Calculated properties

Formula & Space group & System & Method & Remark & Result & experiment \\
\hline
CdRhNiHg & F-43m & - & HSE06 hybrid DFT & - & softest optical mode frequency at q = 0 (negative if unstable) 136.1 cm-1 & - \\
tetragonal AlGe2Sb & No. 122 & - & DFT (PBEsol) & doubtful: the gap is so narrow that the bands may be inverted & effective mass of electrons 0.13 m_e & - \\
Ba2HgTe2F2 & P-4m2 & - & PBE0 & - & V/N 28.5 Å3/atom & - \\
InGaAl2N4 & I-42m & -2.4% biaxial strain in the (001) plane & PET-OMat-S (machine-learned potential) & - & softest optical mode frequency at q = 0 (negative if unstable) 174.6 cm-1 & - \\
monoclinic La2Y2GePTe2 & No. 10 & - & HSE06 hybrid DFT & - & calculated energy band gap 0.00 eV & - \\
InGa3Te2Se2 & R3m & +1% biaxial strain in the (0001) plane & r2SCAN+D4 & - & calculated smallest valence-to-conduction band gap at the same k-point 0.451 eV & - \\
monoclinic RbKTe5 & No. 8 & - & AM05+SOC & doubtful: it includes the strain energy of another functional's geometry & enthalpy of formation -0.50 eV atom⁻¹ & - \\
hexagonal strontium monoxide (SrO) & No. 194 & on the lattice of BaO & GLLB-SC & - & calculated smallest valence-to-conduction band gap at the same k-point 5.224 eV & unstrained SrO (phase not stated): smallest direct gap 5.79 eV (2 K, at X) \\
Sc2PdRh & P4/mmm & - & DFT (PBEsol) & - & bulk modulus K 136 GPa & - \\
tetragonal Ga3BN2P2 & No. 115 & - & DFT (PBEsol) & - & Voigt–Reuss–Hill shear modulus 91.85 GPa; modulus of elasticity (Hill average) 227.9 GPa; elastic modulus C11 289.1 GPa; elastic modulus C12 45.75 GPa; elastic modulus C13 105.1 GPa & - \\
ZnInGa3 & Cm & - & OFR2 & - & V/N 18.9 Å3/atom & - \\
cubic MnCo3Se4 & No. 215 & - & revTPSS & doubtful: the run may have ended in a false, metastable or unconverged electronic or spin state & D(E) averaged from about 0.4 eV below to about 0.4 eV above EF 1.059 states/eV per atom; spin polarization ratio near the Fermi energy -14.41 %; maximum spin magnetic moment on a single atom 3.246 μB & - \\
rhombohedral BaIn2PbO6 & No. 148 & - & DFT (PBEsol) & - & enthalpy of formation -1.68 eV atom⁻¹ & - \\
Y4N3 & I4/mmm & - & HSE06 hybrid DFT & - & calculated energy band gap 0.00 eV & - \\
hexagonal Ti3C2Ge & No. 194 & +1.6% biaxial strain in the (0001) plane & HISS+SOC & - & D(E) averaged from about 0.4 eV below to about 0.4 eV above EF 0.259 states/eV per atom & - \\
Co4Rh & I4/m & -1% biaxial strain in the (001) plane & PBEsol+DMFT & - & calculated energy band gap 0.00 eV & - \\
cubic CaSrAgGa & No. 216 & - & DFT-LDA & - & D(E) averaged from about 0.2 eV below to about 0.2 eV above EF 0.714 states/eV per atom; mean Fermi speed 4.981 10⁵ m/s & - \\
orthorhombic LiTlI2 & No. 63 & - & r2SCAN+rVV10+SOC & - & calculated smallest valence-to-conduction band gap at the same k-point 2.693 eV & - \\
orthorhombic KNaMgSiS4 & No. 23 & - & DFT (PBEsol) & doubtful: the cell and its end members may not have kept one structure & energy of mixing ΔE_mix (reference states: Na2MgSiS4 and K2MgSiS4, both in space group I-42m) 7.430 meV per atom & - \\
tetragonal MgCdZn2S4 & No. 121 & - & DFT-LDA & doubtful: it includes the strain energy of another functional's geometry & enthalpy of formation -0.97 eV atom⁻¹ & - \\
trigonal BaMg2Sb2 & No. 164 & - & r2SCAN meta-GGA & - & maximum phonon frequency at Γ (simulation cell) 244.2 cm-1 & - \\
trigonal TaNb2HfC4 & No. 156 & - & PET-OMat-S (machine-learned potential) & - & V/N 13.8 Å3/atom & - \\
orthorhombic RhCu5 & No. 65 & +3.6% shear strain between [100] and [001] & r2SCAN meta-GGA & without LO-TO splitting & highest-frequency Γ mode without LO–TO splitting 263 cm-1 & - \\
cubic methane (CH4) & No. 217 & - & rev-vdW-DF2 & doubtful: two programs disagree under rev-vdW-DF2 & V/N 9.8 Å3/atom & - \\
orthorhombic RbAuH2I4 & No. 23 & - & DFT-LDA & - & calculated smallest valence-to-conduction band gap at the same k-point 2.297 eV & - \\
GaPOS3 & P1 & -1.2% uniaxial strain along [001] & DFT (PBEsol) & without LO-TO splitting & highest-frequency Γ mode without LO–TO splitting 946 cm-1 & - \\
Hg5S2Se3 & Imm2 & - & SOGGA & - & calculated energy band gap 0.00 eV & - \\
AuCuSc2O4 & P-6m2 & at 4 GPa & PET-OMAD-S (machine-learned potential) & without LO-TO splitting & highest-frequency Γ mode without LO–TO splitting 743 cm-1 & - \\
orthorhombic La2Sc3P4As & No. 44 & - & SevenNet-l3i5 (machine-learned potential) & - & V/N 22.6 Å3/atom & - \\
monoclinic lithium triniobate (LiNb3O8) & No. 15 & - & TM & doubtful: it includes the strain energy of another functional's geometry & enthalpy of formation -2.70 eV atom⁻¹ & - \\
CsRb2Au3As2 & R-3m & - & evGW0@r2SCAN & - & calculated energy band gap 1.87 eV & - \\
orthorhombic GeSi4C & No. 44 & - & vdW-DF3-opt1 & - & D(E) averaged from about 0.2 eV below to about 0.2 eV above EF 0.040 states/eV per atom & - \\